| Crystal | Symmetry | Case | Method | Result |
|---|---|---|---|---|
| Ni3Co3Cu2 | P4mm, #99 | - | PBEsol | electronic DOS in a window of about ±0.2 eV centered on the Fermi energy 1.202 states/eV per atom; spin polarization ratio near the Fermi energy -70.31 %; maximum site-projected spin moment 1.672 Bohr magnetons |
| WSe3 | Imma, #74 | - | PET-OMAD-S (machine-learned potential) | mean atomic volume 22.3 Å³/atom |
| Zn2HgMgO4 | Cm, #8 | - | PBEsol | mean atomic volume 13.1 Å³/atom |
| CSi3 | P3m1, #156 | - | PBEsol | mean atomic volume 14.5 Å³/atom |
| Zn5S4Se | R3m, #160 | - | PET-OMat-S (machine-learned potential) | incompressibility 67 GPa |
| TiCdCu2Te4 | I-42m, #121 | - | PBE | mass density 5.583 g/cc; mean NN distance 2.649 Å; a 6.211 Å; c-axis length 12.30 Å; mean bond length between the Ti site and its 4 nearest neighbours 2.650 Å |
| MgCdSSe | R3m, #160 | - | PBE | mean atomic volume 26.3 Å³/atom |
| Ge5Si3 | P3m1, #156 | +2.4% uniaxial deformation along [1-100] | GFN1-xTB (tight binding) | mean atomic volume 23.6 Å³/atom |